ordered Zr0.25Hf0.75O2 in #10; DFT-PBEsol; energy of formation -3.6 eV per atom
Heusler LiAg2Sn in #225; DFT-r2SCAN; energy of formation -0.2 eV per atom
ordered AgGa0.5Al0.5S2 in #82; DFT-PBE; energy of formation -0.6 eV per atom
ordered Mg1.5Zn0.5GeO4 in #166; MACE-MPA-0 (machine-learned potential); energy of formation -2.3 eV per atom